{"formula": "WRu3CoSi5", "sg": "P4mm", "case": "-1.2% biaxial strain in the (001) plane", "xc": "PET-OMat-S (machine-learned potential)", "energy relative to the unstrained cell [meV/atom]": 4.704, "mean in-plane stress, positive in tension [GPa]": -5.040}
{"formula": "tetragonal Fe-Pt-Ni compound FePt2Ni", "sg": "P4/mmm", "case": "+1.5% (001) biaxial strain", "xc": "rMS-RPBEl", "density of states within about 0.2 eV of the Fermi level [states/eV per atom]": 0.676, "mean Fermi velocity [10⁵ m/s]": 4.022, "spin polarisation near the Fermi level [%]": -56.06, "largest spin moment on one atom [μB]": 3.356, "energy relative to the unstrained cell [meV/atom]": 5.584, "mean in-plane stress, positive in tension [GPa]": 4.441}
{"formula": "GdAu2Mg", "sg": "Fm-3m", "xc": "DFT (PBEsol)", "bulk modulus [GPa]": 91}
{"formula": "hexagonal HfSSe", "sg": "P63mc", "xc": "GW (G₀W₀@r2SCAN)", "calculated smallest direct gap [eV]": 2.655}
{"formula": "Ta2Au2C", "sg": "R-3m", "xc": "MACE-MPA-0 (machine-learned potential)", "shear modulus (Hill average) [GPa]": 48.35, "Young's modulus (Hill average) [GPa]": 130.9, "elastic constant C11 [GPa]": 237.9, "elastic constant C12 [GPa]": 108.2, "elastic constant C13 [GPa]": 105.5, "elastic constant C33 [GPa]": 229.6}
{"formula": "BaP2O4H4", "sg": "Ccce", "case": "-0.5% uniaxial strain along [001]", "xc": "evGW0@r2SCAN", "calculated band gap [eV]": 8.00}
{"formula": "orthorhombic Fe-Pd compound Fe3Pd5", "sg": "Cmmm", "case": "antiferromagnetic order between adjacent (100) planes", "xc": "DFT-LDA", "net moment [μB per atom]": 0.00}
{"formula": "trigonal cesium sodium cadmium antimonide (CsNaCd2Sb2)", "sg": "P-3m1", "case": "under uniaxial strain of -3% in the [1-100] direction", "xc": "HSE06 hybrid DFT", "calculated smallest direct gap [eV]": 0.563}